Calculated properties

Within HSE06-D3(BJ)//r2SCAN+rVV10, the etch step (*O)2Si(CH3)2 + H2O(g) → (*O)Si(CH3)2(OH) + *OH (H2O breaking the Si-O back bond) on a-SiO2 with Si-CH3 species at an areal density of 4.1 nm⁻² (Si center, neighbors before reaction O (1.64 Å), O (1.65 Å), C (1.84 Å) and C (1.85 Å), scission of the 1.64 Å bond, 1.45 nm² cell) (remark: not checked against measurements; one patch of a glass that a learned potential made; one site of one small amorphous model) is found to have a pre-reaction adsorption energy (negative = favorable) of -0.41 eV and a relative energy of the product at the best site found (separated reactants as zero) of -0.81 eV.
The etch step (*Si)SiF3 + HCl(g) → *SiH + SiClF3(g) (HCl breaking the last Si-Si back bond; once the site has reacted with 2 F2) on (111)-oriented silicon in which every top surface atom carries one F atom (simulation cell of 1.15 nm²) was studied in rev-vdW-DF2//r2SCAN+rVV10 (remark: not checked against measurements; an adsorbed atom starts beneath the surface), where its pre-reaction adsorption energy (negative = favorable) equals -0.09 eV and its reaction energy from separated reactants to separated products at the most favorable site found equals -1.29 eV.
Within r2SCAN+rVV10, the reaction O-H* + HfCl4 → O-HfCl3* + HCl (first ligand exchange) on monoclinic HfO2(001) ALD starting surface with 7.6 bridging hydroxyls (OH) per nm² (A = 1.06 nm² per surface cell) (remark: not checked against measurements) is found to have an adsorption energy prior to reaction, negative for binding of -2.85 eV, a reaction energy ΔE, separated reactants → separated products of -1.56 eV, a reaction energy at the most stable site found, from separated reactants to separated products of -2.07 eV, an energy of reaction from isolated reactants to adsorbed products, before any product desorbs of -2.07 eV and a ΔE_des of the gaseous product of 0.51 eV.
Within HSE06-D3(BJ)//r2SCAN+rVV10, the reaction N-Hf(NH2)(NMe2)2* + NH3 → N-Hf(NH2)2(NMe2)* + HNMe2 (co-reactant's ligand exchange; following N-H* + Hf(NMe2)4 → N-Hf(NMe2)3* + HNMe2 and then N-Hf(NMe2)3* + NH3 → N-Hf(NH2)(NMe2)2* + HNMe2; the grafted Hf is bonded to one NH and one NH2 of the surface) on β-Si3N4(0001) with 6.0 surface NH2 and 6.0 surface NH species per square nanometre (A = 1.50 nm² per surface cell) (remark: not checked against measurements) is found to have an adsorption energy prior to reaction, negative for binding of -0.60 eV, a reaction energy ΔE, separated reactants → separated products of 0.24 eV, a reaction energy at the most stable site found, from separated reactants to separated products of 0.17 eV, an energy of reaction from isolated reactants to adsorbed products, before any product desorbs of -0.18 eV and a ΔE_des of the gaseous product of 0.43 eV.
Within RPBE//r2SCAN+rVV10, the etch step (*Ge)2(*SiH)GeH + H2O(g) → (*Ge)2(*SiH)Ge(OH) + H2(g) (H2O replacing H) on 2×1-reconstructed Si0.5Ge0.5(100) surface, one H per dimer atom (surface area of 1.22 nm² per cell) (remark: not checked against measurements; one random arrangement of the alloy) is found to have a pre-reaction adsorption energy, negative for a bound state of 0.09 eV, an overall reaction energy, separated reactants to separated products of 0.11 eV, an energy of reaction from the isolated reactants to the adsorbed products, without desorption of 0.18 eV and an energy change on desorption of the gaseous product of -0.07 eV.
Within rev-vdW-DF2//r2SCAN+rVV10, the reaction PH3(g) → PH2* + H* (dissociative adsorption) at the two atoms of one dimer (bare Ge and bare Ge) on Ge(001)-(2×1):H surface, apart from the reacting sites (A = 2.56 nm² per surface cell) (remark: not checked against measurements) is found to have an adsorption energy prior to reaction, negative for binding of -0.81 eV and a reaction energy relative to the separated reactants of -1.35 eV.